First-principles data

amorphous HfO2 with 6.7 OH per nm², reaction [C6H5O3P]H* + Hf(NMe2)4 → [C6H5O3P]Hf(NMe2)3* + HNMe2 (Hf(NMe2)4 = tetrakis(dimethylamido)hafnium) at a full inhibitor layer of phenylphosphonic acid (bound by PhPO3H2 + OH* → PC6H5O3* + H* + H2O; 3.3 per nm²), less one molecule per cell,, 1.19 nm² cell, gas at 10 Pa; transition-state theory on optB88-vdW//r2SCAN+rVV10 (remark: not checked against measurements; an upper limit; one patch of a glass that a learned potential made; the reference layer relaxed to a lower form; with estimated vibrations); lg(r_net / s⁻¹) per site, competing pathways excluded, T = 150 °C 4.1; lg(r_net / s⁻¹) per site, competing pathways excluded, T = 250 °C 4.1; lg(r_net / s⁻¹) per site, competing pathways excluded, T = 350 °C 4.0
pristine Ru(0001), reaction [C2H5O]* + Ru(PhEt)(Et-chd) → [C2H5O]Ru(PhEt)* + Et-chd (Ru(PhEt)(Et-chd) = (1-ethyl-1,4-cyclohexadiene)(ethylbenzene)ruthenium) at a full inhibitor layer of ethanol (bound by EtOH → C2H5O* + ½ H2; 5.7 per nm²), less one molecule per cell,, surface cell area 1.57 nm², p = 10 Pa; transition-state theory on rev-vdW-DF2//r2SCAN+rVV10 (remark: not checked against measurements; a spectator ligand has slipped on or left its metal; from a constrained structure, not a true saddle; the true top may be higher; with estimated vibrations); lg(r_net / s⁻¹) per site, competing pathways excluded, T = 350 °C -23.4
pristine Cu(111), reaction Ir(MeCp)(chd) → Ir(chd)* + MeCp* (Ir(MeCp)(chd) = (1,3-cyclohexadiene)(methylcyclopentadienyl)iridium) at a full inhibitor layer of aniline (bound by aniline → C6H6N* + ½ H2; 5.4 per nm²), surface cell area 1.48 nm², p = 10 Pa; transition-state theory on r2SCAN+rVV10 (remark: not checked against measurements; a surface atom is drawn up, over an unknown barrier; from a constrained structure, not a true saddle; the final products' energy is unknown; with estimated vibrations); lg(r_net / s⁻¹) per site, competing pathways excluded, T = 150 °C -39.6; lg(r_net / s⁻¹) per site, competing pathways excluded, T = 250 °C -32.2; lg(r_net / s⁻¹) per site, competing pathways excluded, T = 350 °C -27.1
amorphous Al2O3 with 7.2 F per nm², reaction Hf(NMe2)4 → Hf(NMe2)3* + NMe2* (Hf(NMe2)4 = tetrakis(dimethylamido)hafnium) at a full inhibitor layer of aniline (bound by aniline → aniline*; 0.9 per nm²), 1.11 nm² cell, gas at 10 Pa; transition-state theory on ωB97M-V//r2SCAN+rVV10 (remark: not checked against measurements; from a constrained structure, not a true saddle; in the adsorbed product the ligand only bridges to the surface; no saddle was found; one patch of a glass that a learned potential made; the product can fall back, so it assumes a further step that takes 1 s; the slab has a lower form; with estimated vibrations); lg(r_net / s⁻¹) per site, competing pathways excluded, T = 150 °C 3.9; lg(r_net / s⁻¹) per site, competing pathways excluded, T = 250 °C 2.8; lg(r_net / s⁻¹) per site, competing pathways excluded, T = 350 °C -0.4
amorphous SiO2 with 4.1 OH per nm², reaction O-H* + Ir(MeCp)(chd) → O-Ir(chd)* + MeCpH (Ir(MeCp)(chd) = (1,3-cyclohexadiene)(methylcyclopentadienyl)iridium), 1.45 nm² cell, gas at 10 Pa; transition-state theory on ωB97M-V//r2SCAN+rVV10 (remark: r2SCAN+rVV10 missed its lab check on sticking probabilities; a lower path may exist; one patch of a glass that a learned potential made; the slab has a lower form); lg(r_net / s⁻¹) per site, competing pathways excluded, T = 150 °C -12.3; lg(r_net / s⁻¹) per site, competing pathways excluded, T = 250 °C -10.2; lg(r_net / s⁻¹) per site, competing pathways excluded, T = 350 °C -8.7; lg(r_net / s⁻¹) per site, competing pathways excluded, T = 450 °C -7.5
amorphous Si3N4 with 4.3 NH2 and 4.3 NH per nm², reaction N-[C6H12BO2]* + Hf(NMe2)4 → N-Hf(NMe2)3* + [C6H12BO2]NMe2 (Hf(NMe2)4 = tetrakis(dimethylamido)hafnium) at a full inhibitor layer of pinacolborane (bound by HBpin + H* → BC6H12O2* + H2; 1.7 per nm²), less one molecule per cell,, 1.16 nm² cell, gas at 10 Pa; transition-state theory on HSE06-D3(BJ)//r2SCAN+rVV10 (remark: not checked against measurements; crowded by its periodic images; its edge-sharing tetrahedra may be unusually reactive; one patch of a glass that a learned potential made; the slab has a lower form; with estimated vibrations); lg(r_net / s⁻¹) per site, competing pathways excluded, T = 150 °C -23.4; lg(r_net / s⁻¹) per site, competing pathways excluded, T = 250 °C -20.4; lg(r_net / s⁻¹) per site, competing pathways excluded, T = 350 °C -18.4
pristine W(110), reaction Hf(NMe2)4 → C8H23HfN4* + H* (by C-H scission; Hf(NMe2)4 = tetrakis(dimethylamido)hafnium) at a full inhibitor layer of acetone (bound by acetone → C3H5O* + ½ H2; 4.7 per nm²), surface cell area 1.48 nm², p = 10 Pa; transition-state theory on optB88-vdW//r2SCAN+rVV10 (remark: not checked against measurements; a product has no bond to the surface, and might desorb; an unconfirmed saddle; assumes that the H is carried off; with estimated vibrations); lg(r_net / s⁻¹) per site, competing pathways excluded, T = 150 °C -17.6; lg(r_net / s⁻¹) per site, competing pathways excluded, T = 250 °C -15.5; lg(r_net / s⁻¹) per site, competing pathways excluded, T = 350 °C -14.1
pristine Mo(110), reaction AlCl3 → AlCl* + Cl* + Cl* at a full inhibitor layer of (dimethylamino)trimethylsilane (bound by SiMe3(NMe2) → SiC5H14N* + ½ H2; 2.0 per nm²), less one molecule per cell,, surface cell area 1.54 nm², p = 10 Pa; transition-state theory on rev-vdW-DF2//r2SCAN+rVV10 (remark: not checked against measurements; an upper limit; with estimated vibrations); lg(r_net / s⁻¹) per site, competing pathways excluded, T = 150 °C 4.3; lg(r_net / s⁻¹) per site, competing pathways excluded, T = 250 °C 4.3; lg(r_net / s⁻¹) per site, competing pathways excluded, T = 350 °C 4.3
W native oxide, modeled as a-WO3 with 4.1 OH/nm², reaction C6H11O* + H2 → C6H12O + H* at a full inhibitor layer of 3-hexyne (bound by hexyne + H* → C6H11*; 2.7 per nm²), surface cell area 1.46 nm², p = 10 Pa; transition-state theory on rev-vdW-DF2//r2SCAN+rVV10 (remark: r2SCAN+rVV10 missed its lab check on layers' densities and losses; one patch of a glass that a learned potential made; the loss may only thin the layer); lg(r_net / s⁻¹) per site, competing pathways excluded, T = 150 °C -24.5; lg(r_net / s⁻¹) per site, competing pathways excluded, T = 250 °C -19.3; lg(r_net / s⁻¹) per site, competing pathways excluded, T = 350 °C -15.7; lg(r_net / s⁻¹) per site, competing pathways excluded, T = 450 °C -13.2
wurtzite CoO(0001) with 5.7 bridging OH per nm² (a model of cobalt's native oxide), reaction O-H* + Mo(NtBu)2(NMe2)2 → O-Mo(NtBu)(NHtBu)(NMe2)2* (Mo(NtBu)2(NMe2)2 = bis(tert-butylimido)bis(dimethylamido)molybdenum), 1.40 nm² cell, gas at 10 Pa; transition-state theory on optB88-vdW//r2SCAN+rVV10 (remark: r2SCAN+rVV10 missed its lab check on sticking probabilities; the product can fall back, so it assumes a further step that takes 1 s; this method nearly closes the oxide's gap; with estimated vibrations); lg(r_net / s⁻¹) per site, competing pathways excluded, T = 150 °C 4.1; lg(r_net / s⁻¹) per site, competing pathways excluded, T = 250 °C 1.4; lg(r_net / s⁻¹) per site, competing pathways excluded, T = 350 °C -2.0; lg(r_net / s⁻¹) per site, competing pathways excluded, T = 450 °C -4.4
pristine Co(0001), reaction [C4H9O3P]H* + MoO2Cl2 → [C4H9O3P]MoOCl2(OH)* at a full inhibitor layer of butylphosphonic acid (bound by BuPO3H2 → PC4H10O3* + ½ H2; 5.4 per nm²), less one molecule per cell,, surface cell area 1.47 nm², p = 10 Pa; transition-state theory on r2SCAN+rVV10 (remark: not checked against measurements; from a constrained structure, not a true saddle; the product can fall back, so it assumes a further step that takes 1 s; the top may be a constrained point on the way into the layer; with estimated vibrations); lg(r_net / s⁻¹) per site, competing pathways excluded, T = 250 °C -1.2; lg(r_net / s⁻¹) per site, competing pathways excluded, T = 400 °C -2.7; lg(r_net / s⁻¹) per site, competing pathways excluded, T = 550 °C -4.6
clean (100)-oriented TiN surface, reaction [C4H9S]* + CCTBA → [C4H9S]Co2(CO)5(C6H10)* + CO (CCTBA = dicobalt hexacarbonyl tert-butylacetylene) at a full inhibitor layer of butanethiol (bound by BuSH → C4H9S* + ½ H2; 5.6 per nm²), surface cell area 1.78 nm², p = 10 Pa; transition-state theory on r2SCAN+rVV10 (remark: not checked against measurements; from a constrained structure, not a true saddle; its electronic state is in doubt; the final products' energy is unknown; the reference layer relaxed to a lower form; with estimated vibrations); lg(r_net / s⁻¹) per site, competing pathways excluded, T = 150 °C -70.5; lg(r_net / s⁻¹) per site, competing pathways excluded, T = 250 °C -57.4; lg(r_net / s⁻¹) per site, competing pathways excluded, T = 350 °C -48.5
uncovered cubic TaN(100) in a distorted form, reaction BuSH → SH* + C4H9* (BuSH = butanethiol), surface cell area 1.54 nm², p = 10 Pa; transition-state theory on r2SCAN+rVV10 (remark: this method missed its lab check on sticking probabilities; a structure isn't fully relaxed; its electronic state is in doubt; the ideal slab's distortion is peculiar to this cell; with estimated vibrations); lg(r_net / s⁻¹) per site, competing pathways excluded, T = 150 °C 3.9; lg(r_net / s⁻¹) per site, competing pathways excluded, T = 250 °C 4.2; lg(r_net / s⁻¹) per site, competing pathways excluded, T = 350 °C 3.7; lg(r_net / s⁻¹) per site, competing pathways excluded, T = 450 °C 3.2
disordered RuO2 layer on Ru(0001), with 3.8 OH per nm² (a model of ruthenium's native oxide), reaction Ru(EtCp)2 → C14H17Ru* + H* (by C-H scission; Ru(EtCp)2 = bis(ethylcyclopentadienyl)ruthenium), surface cell area 1.57 nm², p = 10 Pa; transition-state theory on rev-vdW-DF2//r2SCAN+rVV10 (remark: this method missed its lab check on sticking probabilities; a by-product's leaving isn't counted; an approximate top, which may be no true saddle; its electronic state is in doubt; one patch of a glass that a learned potential made; the product can fall back, so it assumes a further step that takes 1 s); lg(r_net / s⁻¹) per site, competing pathways excluded, T = 150 °C 2.0; lg(r_net / s⁻¹) per site, competing pathways excluded, T = 250 °C -0.3; lg(r_net / s⁻¹) per site, competing pathways excluded, T = 350 °C -2.6; lg(r_net / s⁻¹) per site, competing pathways excluded, T = 450 °C -4.2